Computed values

With DFT-HSE06, we obtain for unsaturated Si bond on an Si atom bonded to one Ge, one O and one Si near the interface of HfO₂/SiO₂ on Si₀.₅Ge₀.₅(001) with the in-plane lattice constant of Si (0.4 Å into the Si0.5Ge0.5 from interface 4, the lower (001) face of Si0.5Ge0.5 against SiO2, total charge +1, reaction: Si-H + H on an anion → bare Si + H2) (remark: one path at one site in one model; the reactants have a lower arrangement; this method missed its lab check) an initial state (IS) energy with the zero set at the noninteracting neutral dangling bond, gas-phase H₂ and Si₀.₅Ge₀.₅ valence-band-edge hole of -0.19 eV.

Calculations on an unsaturated bond on a Si atom bonded to three O atoms, close to the interface of SiO₂ on Si₀.₅Ge₀.₅(001) strained to match Si (3.6 Å into the amorphous SiO2 from interface 2, total charge +1, reaction: Si-H + H on an anion → bare Si + H2) with HISS (remark: one path at one site in one model; the same calculation in HSE06 missed its lab check) yield an initial state (IS) energy with the zero set at the noninteracting neutral dangling bond, gas-phase H₂ and Si₀.₅Ge₀.₅ valence-band-edge hole of -0.42 eV, a transition-state energy relative to an isolated neutral dangling bond, gas-phase H₂ and a hole at the valence-band maximum of Si₀.₅Ge₀.₅ of 0.45 eV and a final-state energy EFS measured from the separated neutral dangling bond, gas-phase H₂ and hole at the top of the Si₀.₅Ge₀.₅ valence band of 0.02 eV.